Computed values

compound & system & functional & remark & ⁶⁷Zn NMR quadrupolar coupling parameter C_Q [MHz] \\
\hline
amorphous phase of InGaZnO$_4$ (270 K/ps quench) & Zn atom (bonded to 4 O and 1 H; to 4 O without the defect; 1.71 Å from the defect) at interstitial H (charge -1; as H on metal; nearest metals Zn at 1.7 Å, Zn at 1.7 Å, Zn at 2.4 Å, Zn at 2.5 Å and Zn at 3.0 Å) & LAK on r2SCAN geometries & such values missed their lab check; a learned potential made the glass; usually not the lowest form at this charge; the sign means little, as η is near 1 & -21.2 \\